Computed values

HSE gives titanium in an interstitial position in wurtzite gallium mononitride in P6$_3$mc (charge +2, spin 1, about C3v symmetry, nucleus: Ga with 4 N at 1.94 to 1.98 Å, 3.79 Å from the atom with the most spin, mean of 3 alike) a nuclear quadrupole coupling constant (NQCC) of gallium-69 of 8.98 MHz, an electric field gradient asymmetry parameter of 0.58, a net unpaired spin inside the atomic Voronoi polyhedron of 0.004 electrons, a l = 0 projected spin population in the atom's PAW sphere of 0.001 electrons, an integrated p spin density inside the atomic PAW sphere of 0.001 electrons and a d contribution to the site's PAW-sphere spin magnetisation of 0.001 electrons.